Calculated properties

Formula & Space group & Functional & Remark & Result & experimental value \\
\hline
CaCr$_6$Sn & R$\bar{3}$ & DFT-r2SCAN & - & largest site-resolved magnetic moment 3.21 μB; magnetization 0.00 T; magnitude of the spin polarisation P at the Fermi energy 0.00 %; energy of the lowest non-ferromagnetic order relative to the ferromagnetic state -733 meV per magnetic atom & - \\
FeNi3Al4 & Im-3m & DFT-r2SCAN & - & largest site-resolved magnetic moment 1.68 μB; magnetization 0.19 T; magnitude of the spin polarisation P at the Fermi energy 50 %; energy of the lowest non-ferromagnetic order relative to the ferromagnetic state 29 meV per magnetic atom & - \\
CuV2S4 & F-43m & DFT-PBEsol & the magnetic order is undecided & largest site-resolved magnetic moment 0.32 μB; magnetization 0.00 T; magnitude of the spin polarisation P at the Fermi energy 0.00 % & - \\
Sc$_4$MnNi & F$\bar{4}$3m & DFT-r2SCAN & - & largest site-resolved magnetic moment 3.89 μB; magnetization 0.00 T; magnitude of the spin polarisation P at the Fermi energy 0.00 %; energy of the lowest non-ferromagnetic order relative to the ferromagnetic state -53 meV per magnetic atom & - \\
GeTcO$_3$ & R$\bar{3}$ & DFT-r2SCAN & - & largest site-resolved magnetic moment 1.35 μB; magnetization 0.00 T; energy of the lowest non-ferromagnetic order relative to the ferromagnetic state -161 meV per magnetic atom & - \\
Li$_2$Ni$_5$MnO$_8$ & P4$_1$22 & r²SCAN+U & - & largest site-resolved magnetic moment 2.74 μB; magnetization 0.00 T; energy of the lowest non-ferromagnetic order relative to the ferromagnetic state -61 meV per magnetic atom & - \\
Ba$_2$NiAs$_2$ & P6$_3$/mmc & DFT-r2SCAN & - & largest site-resolved magnetic moment 0.49 μB; magnetization 0.11 T; magnitude of the spin polarisation P at the Fermi energy 56 %; energy of the lowest non-ferromagnetic order relative to the ferromagnetic state 13 meV per magnetic atom & - \\
Cu$_4$O & C2/c & DFT-r2SCAN & - & largest site-resolved magnetic moment 0.57 μB; magnetization 0.00 T; magnitude of the spin polarisation P at the Fermi energy 0.00 %; energy of the lowest non-ferromagnetic order relative to the ferromagnetic state -45 meV per magnetic atom & - \\
NaCr$_3$O$_8$ & P2$_1$/c & r²SCAN+U & - & largest site-resolved magnetic moment 2.36 μB; magnetization 0.00 T; energy of the lowest non-ferromagnetic order relative to the ferromagnetic state -9.8 meV per magnetic atom & - \\
FeCo$_3$Ni$_2$ & P$\bar{6}$2m & DFT-r2SCAN & - & largest site-resolved magnetic moment 2.93 μB; magnetization 1.68 T; magnitude of the spin polarisation P at the Fermi energy 66 %; energy of the lowest non-ferromagnetic order relative to the ferromagnetic state 118 meV per magnetic atom & - \\
TiTa$_2$AgZnSn$_2$Ge & P4 & DFT-r2SCAN & the magnetic order is undecided & largest site-resolved magnetic moment 0.37 μB; magnetization 0.00 T; magnitude of the spin polarisation P at the Fermi energy 2 %; energy of the lowest non-ferromagnetic order relative to the ferromagnetic state 0.0 meV per magnetic atom & - \\
CrFe3NiAl5 & P4mm & DFT-r2SCAN & the magnetic order is undecided & largest site-resolved magnetic moment 3.35 μB; magnetization 0.07 T; magnitude of the spin polarisation P at the Fermi energy 3 %; energy of the lowest non-ferromagnetic order relative to the ferromagnetic state -93 meV per magnetic atom & - \\
Mn$_3$Pd & P6$_3$/mmc & DFT-r2SCAN & - & largest site-resolved magnetic moment 4.02 μB; magnetization 0.73 T; magnitude of the spin polarisation P at the Fermi energy 30 %; energy of the lowest non-ferromagnetic order relative to the ferromagnetic state -183 meV per magnetic atom & - \\
Ir$_2$SiO$_7$ & P2 & r²SCAN+rVV10 & - & largest site-resolved magnetic moment 0.26 μB; magnetization 0.00 T; magnitude of the spin polarisation P at the Fermi energy 8 %; energy of the lowest non-ferromagnetic order relative to the ferromagnetic state -12 meV per magnetic atom & - \\
Sr$_2$Mn$_2$P$_2$NH & Cmcm & DFT-r2SCAN & - & largest site-resolved magnetic moment 3.82 μB; magnetization 0.00 T; energy of the lowest non-ferromagnetic order relative to the ferromagnetic state -408 meV per magnetic atom & - \\
Lu2RuO5 & Cm & DFT-r2SCAN & the magnetic order is undecided & largest site-resolved magnetic moment 1.18 μB; magnetization 0.01 T; magnitude of the spin polarisation P at the Fermi energy 8 % & - \\
CuCd$_4$O$_5$ & P2$_1$/c & r²SCAN+U & the magnetic order is undecided & largest site-resolved magnetic moment 0.67 μB; magnetization 0.09 T; energy of the lowest non-ferromagnetic order relative to the ferromagnetic state 0.0 meV per magnetic atom & - \\
Mg$_2$MnAl$_3$ & Ama2 & DFT-r2SCAN & - & largest site-resolved magnetic moment 3.12 μB; magnetization 0.00 T; magnitude of the spin polarisation P at the Fermi energy 0.00 %; energy of the lowest non-ferromagnetic order relative to the ferromagnetic state -59 meV per magnetic atom & - \\
FeAuSi$_2$ & P2/c & DFT-r2SCAN & - & largest site-resolved magnetic moment 0.53 μB; magnetization 0.00 T; magnitude of the spin polarisation P at the Fermi energy 3 %; energy of the lowest non-ferromagnetic order relative to the ferromagnetic state -5 meV per magnetic atom & - \\
Mg3OsO6 & Ia-3 & DFT-r2SCAN & - & largest site-resolved magnetic moment 0.97 μB; magnetization 0.22 T; magnitude of the spin polarisation P at the Fermi energy 100 %; energy of the lowest non-ferromagnetic order relative to the ferromagnetic state 37.2 meV per magnetic atom & - \\
Rh4TcO8 & R-3m & DFT-r2SCAN & the magnetic order is undecided & largest site-resolved magnetic moment 1.92 μB; magnetization 0.34 T; magnitude of the spin polarisation P at the Fermi energy 44 %; energy of the lowest non-ferromagnetic order relative to the ferromagnetic state 0.0 meV per magnetic atom & - \\
YCuNiS4 & P-1 & r²SCAN+rVV10 & - & largest site-resolved magnetic moment 1.23 μB; magnetization 0.00 T; energy of the lowest non-ferromagnetic order relative to the ferromagnetic state -96 meV per magnetic atom & - \\
Ti$_2$NbMo & Pmmm & DFT-r2SCAN & the magnetic order is undecided & largest site-resolved magnetic moment 0.46 μB; magnetization 0.00 T; magnitude of the spin polarisation P at the Fermi energy 0.00 %; energy of the lowest non-ferromagnetic order relative to the ferromagnetic state -2 meV per magnetic atom & - \\
FeInIrS$_5$ & C2/m & r²SCAN+rVV10 & - & largest site-resolved magnetic moment 3.09 μB; magnetization 0.00 T; energy of the lowest non-ferromagnetic order relative to the ferromagnetic state -169 meV per magnetic atom & - \\
V$_3$Si$_4$O$_{10}$F$_2$ & C2/m & r²SCAN+rVV10 & - & largest site-resolved magnetic moment 2.17 μB; magnetization 0.00 T; energy of the lowest non-ferromagnetic order relative to the ferromagnetic state -173 meV per magnetic atom & - \\
Ni$_2$CrGeO$_6$ & P1 & r²SCAN+U & - & largest site-resolved magnetic moment 1.75 μB; magnetization 0.00 T; energy of the lowest non-ferromagnetic order relative to the ferromagnetic state -19 meV per magnetic atom & - \\
Co$_2$MnO$_3$ & Cmc2$_1$ & r²SCAN+U & - & largest site-resolved magnetic moment 3.99 μB; magnetization 0.00 T; energy of the lowest non-ferromagnetic order relative to the ferromagnetic state -93.5 meV per magnetic atom & - \\
Sc3AlCrN5 & P2/c & DFT-r2SCAN & - & largest site-resolved magnetic moment 2.33 μB; magnetization 0.00 T; energy of the lowest non-ferromagnetic order relative to the ferromagnetic state -94 meV per magnetic atom & - \\
Ti$_4$Mn$_3$Al & R$\bar{3}$m & DFT-r2SCAN & - & largest site-resolved magnetic moment 3.29 μB; magnetization 0.41 T; magnitude of the spin polarisation P at the Fermi energy 54 %; energy of the lowest non-ferromagnetic order relative to the ferromagnetic state 111.9 meV per magnetic atom & - \\
V$_2$MoO$_4$ & Imma & r²SCAN+U & - & largest site-resolved magnetic moment 2.14 μB; magnetization 0.29 T; energy of the lowest non-ferromagnetic order relative to the ferromagnetic state -154.5 meV per magnetic atom & - \\
Cu$_5$O$_4$ & Cmmm & r²SCAN+U & - & largest site-resolved magnetic moment 0.62 μB; energy of the lowest non-ferromagnetic order relative to the ferromagnetic state -38 meV per magnetic atom & - \\
wurtzite MnO & P63mc & r²SCAN+U & - & largest site-resolved magnetic moment 4.01 μB; magnetization 0.00 T; energy of the lowest non-ferromagnetic order relative to the ferromagnetic state -139 meV per magnetic atom & MnO (rock-salt, Fm-3m): ordered moment 4.7 μB (for Mn) \\